Simulation summary

Pb_{In} (12-fold site) in tetragonal CaZnIn₅ (P4/mmm) (1 of 20 replaced) was studied in DFT-r2SCAN, where its substitution energy equals 0.03 eV.